{"formula": "Au2InMg3", "sg": "Pmc21", "case": "Zn_In center, 1 of 4 replaced", "xc": "DFT-PBEsol", "density of states N(E) averaged over approximately EF ± 0.4 eV [states/eV per atom]": 0.294}
{"formula": "Au3CuPd2", "sg": "C2/m", "case": "Co_Pd center (site 1 of 3), 1 of 12 replaced", "xc": "vdW-DF-cx", "density of states N(E) averaged over approximately EF ± 0.4 eV [states/eV per atom]": 0.505, "spin polarization near the Fermi level [%]": -24.76}
{"formula": "Co4Ni5Rh2", "sg": "P1", "xc": "DFT-PBEsol", "density of states N(E) averaged over approximately EF ± 0.4 eV [states/eV per atom]": 1.286, "spin polarization near the Fermi level [%]": -40.78, "highest spin moment of any atom [μB]": 1.806, "enthalpy of mixing ΔH_mix from the P-1 end members Rh6Ni5 and Co6Ni5 [meV per atom]": 12.87}
{"formula": "Zr2N2Te", "sg": "P-3m1", "xc": "SCAN+rVV10", "density of states N(E) averaged over approximately EF ± 0.4 eV [states/eV per atom]": 0.109}
{"formula": "AgCu4Ni3", "sg": "Pmm2", "xc": "DFT (LDA)", "density of states N(E) averaged over approximately EF ± 0.4 eV [states/eV per atom]": 1.007, "highest spin moment of any atom [μB]": 0.000, "spin polarization near the Fermi level [%]": -11.78}
{"formula": "CuIr2Sc3", "sg": "Cmmm", "xc": "DFT-HSE06", "density of states N(E) averaged over approximately EF ± 0.4 eV [states/eV per atom]": 0.415}
{"formula": "Br5ClRb2W", "sg": "I4mm", "case": "Se_Br center (site 1 of 2), 1 of 20 replaced", "xc": "HISS", "density of states N(E) averaged over approximately EF ± 0.4 eV [states/eV per atom]": 0.127}
{"formula": "Ag2Au6Zn3", "sg": "C2/m", "case": "Mg_Ag center, 1 of 6 replaced", "xc": "DFT-PBEsol", "density of states N(E) averaged over approximately EF ± 0.4 eV [states/eV per atom]": 0.260}
{"formula": "CuFe2S3", "sg": "Pnma", "case": "P_S center (next to 2 Cu and 2 Fe), 1 of 12 replaced", "xc": "WC", "remark": "doubtful: the run may have ended in a false, metastable or unconverged electronic or spin state", "density of states N(E) averaged over approximately EF ± 0.4 eV [states/eV per atom]": 0.702}
{"formula": "As3Nb5P5Ta3", "sg": "Cm", "case": "H_i (q = 0) center, 32-atom supercell", "xc": "HISS", "density of states N(E) averaged over approximately EF ± 0.4 eV [states/eV per atom]": 0.213}
{"formula": "Ga3RhSr", "sg": "I4mm", "xc": "rMS-RPBEl", "density of states N(E) averaged over approximately EF ± 0.4 eV [states/eV per atom]": 0.487}
{"formula": "BiNi6Sn7", "sg": "Pm", "xc": "DFT-r2SCAN", "density of states N(E) averaged over approximately EF ± 0.4 eV [states/eV per atom]": 0.417}
{"formula": "CoPt3", "sg": "I4/mmm", "xc": "DFT-HSE06", "density of states N(E) averaged over approximately EF ± 0.4 eV [states/eV per atom]": 0.643, "spin polarization near the Fermi level [%]": -42.83, "highest spin moment of any atom [μB]": 2.457, "experiment": "CoPt3 (L1_2 ordered, Pm-3m): ordered moment 1.64 μB (for Co, bulk, chemically ordered, polarized neutron scattering)"}
{"formula": "Hf5Mo5Ge6", "sg": "P321", "xc": "DFT (LDA)", "density of states N(E) averaged over approximately EF ± 0.4 eV [states/eV per atom]": 0.691}
{"formula": "Ir2Ru3", "sg": "P-6m2", "case": "Mn_Ir center (site 2 of 2), 25% Mn doping", "xc": "rev-vdW-DF2", "density of states N(E) averaged over approximately EF ± 0.4 eV [states/eV per atom]": 0.908}
{"formula": "Zr8Ga4CN3", "sg": "P-3m1", "case": "neutral N vacancy (site 2 of 2), 48-atom cell", "xc": "DFT-HSE06", "density of states N(E) averaged over approximately EF ± 0.4 eV [states/eV per atom]": 0.325}
{"formula": "Mg15Sb", "sg": "P-6m2", "case": "V_Mg (q = 0) center (site 5 of 5), 48-atom supercell", "xc": "DFT-HSE06", "density of states N(E) averaged over approximately EF ± 0.4 eV [states/eV per atom]": 0.346}
{"formula": "BaSi2", "sg": "R-3m", "case": "As substituting for Si (site 2 of 2), 1 in 16", "xc": "TASK", "density of states N(E) averaged over approximately EF ± 0.4 eV [states/eV per atom]": 0.192}
{"formula": "SnTa3", "sg": "P4/mmm", "case": "Ta_Sn (q = 0) center, 32-atom supercell", "xc": "DFT-r2SCAN", "density of states N(E) averaged over approximately EF ± 0.4 eV [states/eV per atom]": 0.636}
{"formula": "ZrAuIn", "sg": "P63mc", "case": "W substituting for Zr, 1 in 12", "xc": "r2SCAN+SOC", "density of states N(E) averaged over approximately EF ± 0.4 eV [states/eV per atom]": 0.365}
{"formula": "MoNb10", "sg": "C2/m", "case": "O_i (q = 0) center, 33-atom supercell", "xc": "DFT-r2SCAN", "density of states N(E) averaged over approximately EF ± 0.4 eV [states/eV per atom]": 1.065}
{"formula": "AlCuRh14", "sg": "P4/mmm", "xc": "DFT (LDA)", "density of states N(E) averaged over approximately EF ± 0.4 eV [states/eV per atom]": 1.300}
{"formula": "Au4In5Sn3", "sg": "Fmm2", "case": "V_Au (q = 0) center, 24-atom supercell", "xc": "PBEsol+D3(BJ)", "remark": "doubtful", "density of states N(E) averaged over approximately EF ± 0.4 eV [states/eV per atom]": 0.368}
{"formula": "TaRu5Al4", "sg": "P4/mmm", "case": "neutral Ru-on-Ta antisite, 40-atom cell", "xc": "HISS", "density of states N(E) averaged over approximately EF ± 0.4 eV [states/eV per atom]": 0.438}
{"formula": "A15 GeV3", "sg": "Pm-3n", "xc": "WC", "density of states N(E) averaged over approximately EF ± 0.4 eV [states/eV per atom]": 1.299}
{"formula": "D03 triiron aluminide", "case": "Ga_Fe center (next to 8 Fe), 4.17% Ga doping", "xc": "MS-PBEl", "density of states N(E) averaged over approximately EF ± 0.4 eV [states/eV per atom]": 0.847, "spin polarization near the Fermi level [%]": -49.39, "net spin magnetic moment per cell [μB]": 53.15, "highest spin moment of any atom [μB]": 2.496}
{"formula": "HfN6Nb3V2", "sg": "P3m1", "case": "Pb_Hf center, 1 of 4 replaced", "xc": "DFT-r2SCAN", "density of states N(E) averaged over approximately EF ± 0.4 eV [states/eV per atom]": 0.324}
{"formula": "NbRh2Al3", "sg": "P4/mmm", "case": "Sn substituting for Al (8-fold site), 1 in 12", "xc": "HISS", "density of states N(E) averaged over approximately EF ± 0.4 eV [states/eV per atom]": 0.304}
{"formula": "Ge2Ir2Th", "sg": "P4/nmm", "case": "V_Ir (q = 0) center (5-fold site), 40-atom supercell", "xc": "vdW-DF2", "density of states N(E) averaged over approximately EF ± 0.4 eV [states/eV per atom]": 0.526}
{"formula": "BaIn5Pt", "sg": "P4/mmm", "xc": "r2SCAN+SOC", "density of states N(E) averaged over approximately EF ± 0.4 eV [states/eV per atom]": 0.342}
{"formula": "Ag2SeTe2", "sg": "P-1", "case": "P_Te center, 1 of 14 replaced", "xc": "DFT-PBEsol", "density of states N(E) averaged over approximately EF ± 0.4 eV [states/eV per atom]": 0.487}
{"formula": "La2Pt4Si3Sn", "sg": "C222", "case": "Ge_Si center (5-fold site), 1 of 9 replaced", "xc": "MS-PBEl", "density of states N(E) averaged over approximately EF ± 0.4 eV [states/eV per atom]": 0.484}